Simulation summary

We ran PET-MAD-S 1.6 (machine-learned potential) on Al6N2P3As (P3m1) and found that its arithmetic mean of the Voigt and Reuss shear moduli is 52.07 GPa, its isotropic Young's modulus in the Voigt–Reuss–Hill (VRH) scheme is 132.5 GPa, its single-crystal elastic constant C11 is 155.2 GPa, its single-crystal elastic constant C12 is 61.93 GPa, its single-crystal elastic constant C13 is 54.21 GPa and its single-crystal elastic constant C33 is 233.6 GPa.

When MoPtGe (P2_1/m) is calculated with DFT-PBEsol, the K0 is 207 GPa.

When Sn4Te3Se (C2) is calculated with DFT-HSE06, the enthalpy of formation is -0.12 eV atom⁻¹.

We ran DFT-HSE06 on NbNi2 (Cmcm) ((001) biaxial strain, ε∥ = +1.6%, ε⊥ = 0) (remark: doubtful) and found that its density of states within about 0.2 eV of the Fermi energy is 0.353 states/eV per atom, its total energy per atom referenced to zero strain is 10.39 meV per atom and its half-trace of the in-plane stress tensor (compression negative) is 7.732 GPa.

When Ru2AlCu (R-3m) (constrained to the Ru2NiCu lattice) is calculated with DFT-r2SCAN, the mean NN distance is 2.574 Å and the average Al-site bond length (12 nearest neighbors) is 2.586 Å.

When La2Pt2Mg (C2/m) is calculated with r2SCAN+SOC, the density of states within about 0.4 eV of the Fermi energy is 0.688 states/eV per atom.

When HfSn2GeO8 (C2/m) (constrained to the HfTi2GeO8 lattice) is calculated with TPSS, the computed electronic band gap is 3.06 eV.

We ran DFT-r2SCAN on PtNiGe2Si2 (R-3m) (-1.2% uniaxial strain along [0001]) (remark: without LO-TO splitting) and found that its ω_max(Γ) is 309 cm⁻¹.

When LaMo2Si2C (P4/mmm) (uniaxial [110] strain of +1.6%) is calculated with vdW-DF3-opt2, the computed electronic band gap is 0.00 eV.

When Fe2PtPd (P4/mmm) (+2.4% biaxial strain in the (001) plane, other dimensions held) is calculated with TPSS, the magnetic moment is 1.73 μB/atom.

When CaAs2O6 (P-31m) is calculated with DFT-PBEsol, the enthalpy of formation is -1.82 eV atom⁻¹.

We ran DFT-r2SCAN on TaRh2B4 (Immm) (uniaxial [001] strain of -1.5%) and found that its wavenumber of the lowest-lying optical phonon at the Brillouin zone centre (negative if imaginary) is 107.7 cm⁻¹.

When Co2Ir2Sb4TeSe3 (P1) is calculated with vdW-DF (remark: doubtful), the hole effective mass (harmonic mean over directions) is 0.379 m_0.

When TiPdAu2 (Pmmn) is calculated with SCAN, the density of states within about 0.2 eV of the Fermi energy is 0.547 states/eV per atom.

When Ti3FeAl4 (P4/mmm) is calculated with MS-B86bl, the enthalpy of formation is -0.39 eV atom⁻¹.

We ran PET-MAD-S 1.6 (machine-learned potential) on Sn3Pb3C4Ge2 (Cm) and found that its shear sound speed (polycrystalline) is 2.332 km/s and its Debye temperature from elastic wave velocities is 280.2 K.